Compound; Case; Theory; Calculated VBM–CBM gap [eV]; experiment
C15 Laves phase TaV2; (111)-plane biaxial strain: +0.8%; HSE06 hybrid DFT; 0.0; unstrained TaV2 (C-15, Fd-3m): band gap 0 eV (a metal, no gap)